DFT results

DFT-r2SCAN run on YPd14Au (P4/mmm) finished: imaginary part of the interband dielectric function at 3 eV = 10, imaginary part of the interband dielectric function at 5 eV = 5.7
r²SCAN+U run on MnIn2SbO8 (Cmmm) finished: imaginary part of the interband dielectric function at 3 eV = 2.2, imaginary part of the interband dielectric function at 5 eV = 4.1
DFT-r2SCAN run on scandium indium sulfide (Sc2In2S) (#166) finished: imaginary part of the interband dielectric function at 0.5 eV = 60, imaginary part of the interband dielectric function at 0.75 eV = 32, imaginary part of the interband dielectric function at 1 eV = 22, imaginary part of the interband dielectric function at 1.25 eV = 22, imaginary part of the interband dielectric function at 1.5 eV = 21, imaginary part of the interband dielectric function at 2 eV = 14
DFT-r2SCAN run on scandium zinc nitride (Sc3ZnN) (#167) finished: imaginary part of the interband dielectric function at 3 eV = 13, imaginary part of the interband dielectric function at 5 eV = 7.6
DFT-r2SCAN run on hafnium zirconium nitride (HfZr3N) (#221) finished: imaginary part of the interband dielectric function at 0.5 eV = 38, imaginary part of the interband dielectric function at 0.75 eV = 34, imaginary part of the interband dielectric function at 1 eV = 35, imaginary part of the interband dielectric function at 1.25 eV = 24, imaginary part of the interband dielectric function at 1.5 eV = 21, imaginary part of the interband dielectric function at 2 eV = 19
DFT-r2SCAN run on intermetallic Y3MgRh2 (#72) finished: imaginary part of the interband dielectric function at 0.5 eV = 38, imaginary part of the interband dielectric function at 0.75 eV = 32, imaginary part of the interband dielectric function at 1 eV = 34, imaginary part of the interband dielectric function at 1.25 eV = 33, imaginary part of the interband dielectric function at 1.5 eV = 28, imaginary part of the interband dielectric function at 2 eV = 16
DFT-r2SCAN run on barium scandium germanide (BaScGe) (#129) finished: imaginary part of the interband dielectric function at 0.5 eV = 23, imaginary part of the interband dielectric function at 0.75 eV = 14, imaginary part of the interband dielectric function at 1 eV = 9.5, imaginary part of the interband dielectric function at 1.25 eV = 7.9, imaginary part of the interband dielectric function at 1.5 eV = 7.0, imaginary part of the interband dielectric function at 2 eV = 13
r²SCAN+rVV10 run on Sr3Au4Bi4 (Immm) finished: imaginary part of the interband dielectric function at 3 eV = 14, imaginary part of the interband dielectric function at 5 eV = 6.4
r²SCAN+rVV10 run on lanthanum magnesium nitride (La3MgN) (#47) finished: imaginary part of the interband dielectric function at 3 eV = 6.6, imaginary part of the interband dielectric function at 5 eV = 5.9
DFT-r2SCAN run on lanthanum nickel ruthenium arsenide (LaNiRuAs2) (#129) finished: imaginary part of the interband dielectric function at 3 eV = 13, imaginary part of the interband dielectric function at 5 eV = 9.6
DFT-r2SCAN run on intermetallic Mg14CuSn (#187) finished: imaginary part of the interband dielectric function at 3 eV = 4.3, imaginary part of the interband dielectric function at 5 eV = 0.90
DFT-r2SCAN run on La2Ni4AlGe3 (P-4m2) finished: imaginary part of the interband dielectric function at 3 eV = 11, imaginary part of the interband dielectric function at 5 eV = 8.7